First-principles data

We ran HISS on Ba3Tm2O5Cl2 (I4/mmm) and found that its computed gap between the highest occupied and lowest unoccupied levels is 5.721 eV and its largest on-site spin moment is 1.958 Bohr magnetons.
When S substituting for N (site 2 of 2) in Ti4AlN3 (P63/mmc) (16.7% S) is calculated with r2SCAN (remark: doubtful: the moment doesn't fit the electron count, so bands are partly filled on this k-mesh), the computed gap between the highest occupied and lowest unoccupied levels is 0.000 eV.
When La8Ge5Sn (I-4) is calculated with PBEsol, the near-Fermi-level density of states (DOS, window half-width ≈ 0.4 eV) is 0.622 states/eV per atom.
When a neutral S-site vacancy (site 3 of 6) in HfZr<sub>3</sub>S<sub>6</sub>Se<sub>2</sub> (P1, #1) (24-atom supercell) is calculated with r2SCAN+D3(BJ)-ATM (remark: doubtful: the moment doesn't fit the electron count, so bands are partly filled on this k-mesh), the net spin magnetic moment per cell is 1.732 Bohr magnetons and the largest on-site spin moment is 0.275 Bohr magnetons.
We ran PBEsol on a neutral V vacancy (site 2 of 3) in ZrV3Mo2N6 (P3m1) (48-atom cell, from the pure elements) and found that its E<sub>f</sub> is 3.53 eV.
We ran r2SCAN+D3(BJ) on a neutral Te-on-Se antisite defect (site 1 of 2) in PtSeTe (P-3m1, #164) (36-atom supercell) and found that its mean outward relaxation of the nearest neighbours around the defect is 0.055 angstrom and its greatest distance moved by any host atom is 0.073 angstrom.
We ran DD-r2SCANH on Hf-site Sc in HfZrO<sub>4</sub> (I4<sub>1</sub>md, #109) (1/4 substitution) (remark: doubtful: the cells may differ in a second way, such as a distortion that only some of them made, so their differences needn't come from the stated change) and found that its computed max. energy gap near E<sub>F</sub> is 3.541 eV, its computed gap between the highest occupied and lowest unoccupied levels is 2.435 eV and its largest on-site spin moment is 0.681 Bohr magnetons.
When the (110) surface of Ti3Mo (Imma) (9.0 Å film) is calculated with SOGGA, the computed electronic band gap is 0.00 eV.
When the (010) surface of Cd2HgTe3 (Cmc21) (11.9 Å film) is calculated with HSE06, the ⟨d<sub>NN</sub>⟩ is 2.788 angstrom, the distance between the top and bottom atomic planes of the slab is 9.888 angstrom and the separation of the closest pair of atoms is 2.700 angstrom.
We ran r2SCAN+rVV10 on Cl-site S in a sheet of CoO<sub>8</sub>Cl<sub>2</sub> (1/6 substitution) (remark: doubtful) and found that its E<sub>vac</sub> − E<sub>VBM</sub> is 7.66 eV.
When RuNi4Al5 (C2/m) is calculated with HSE06, the near-Fermi-level density of states (DOS, window half-width ≈ 0.2 eV) is 0.325 states/eV per atom.
We ran PET-OMat-S (machine-learned potential) on CuHg<sub>2</sub>AlTe<sub>4</sub> (Pmn2<sub>1</sub>, #31) and found that its formation enthalpy is -0.25 eV per atom.
We ran r2SCAN on SnBGe10 (P1) (middle pair) and found that its computed max. energy gap near E<sub>F</sub> is 0.364 eV and its computed gap between the highest occupied and lowest unoccupied levels is 0.000 eV.
We ran HSE06 on K<sub>2</sub>SrNiN<sub>6</sub>O<sub>12</sub> (Fm-3, #202) and found that its computed max. energy gap near E<sub>F</sub> is 3.671 eV, its computed gap between the highest occupied and lowest unoccupied levels is 3.671 eV and its largest on-site spin moment is 1.584 Bohr magnetons.
We ran AM05 on Al substituting for As in Ag3AsO4 (P-43n) (1 in 4) and found that its near-Fermi-level density of states (DOS, window half-width ≈ 0.4 eV) is 0.397 states/eV per atom.
We ran PBEsol on Pd<sub>6</sub>Ga<sub>8</sub>Al (R-3, #148) and found that its formation enthalpy is -0.59 eV per atom.
We ran PET-OMat-S+D3(BJ) (machine-learned potential) on Se-site Cl (site 1 of 3) in Hf<sub>2</sub>Ti<sub>2</sub>S<sub>5</sub>Se<sub>3</sub> (Pm, #6) (1/6 substitution) and found that its substitution energy is -1.14 eV.
We ran r2SCAN on Zn-site Cu (3-fold site) in MgZn<sub>2</sub>WO<sub>6</sub> (R3, #146) (1/8 substitution) (remark: doubtful: the run may have ended in a false, metastable or unconverged electronic or spin state) and found that its substitution energy is 2.55 eV.
We ran PBEsol on Cr<sub>2</sub>TiNbN<sub>4</sub> (P1, #1) and found that its unit-cell edge length a is 2.980 angstrom, its lattice constant b is 5.118 angstrom and its cell length c is 9.798 angstrom.
When the (010) Au<sub>2</sub>Ag<sub>7</sub>Ga<sub>2</sub> surface (C2/m, #12) (slab thickness = 8.0 Å) is calculated with HSE06 (remark: doubtful), the near-Fermi-level density of states (DOS, window half-width ≈ 0.2 eV) is 0.290 states/eV per atom.
When the (10-10) Sc<sub>2</sub>RhGa<sub>3</sub> surface (P6<sub>3</sub>/mmc, #194) (slab thickness = 9.1 Å) is calculated with r2SCAN+rVV10, the vacuum work function is 3.59 eV.
We ran PET-MAD-S 1.6 (machine-learned potential) on Ti<sub>2</sub>NbRh<sub>3</sub> (P4/mmm, #123) and found that its formation enthalpy is -0.69 eV per atom.
We ran optB88-vdW on a neutral Ge-on-Pt antisite defect (5-fold site) in La<sub>2</sub>Pt<sub>3</sub>InGe<sub>4</sub> (P-4m2, #115) (30-atom supercell, referenced to the pure elements) (remark: doubtful: it includes the strain energy of another functional's geometry) and found that its E<sub>f</sub> is 2.18 eV.
We ran mTASK on Ca<sub>3</sub>Bi<sub>3</sub>As<sub>2</sub>PSeS<sub>2</sub> (P1, #1) and found that its average electron effective mass is 0.87 m_0.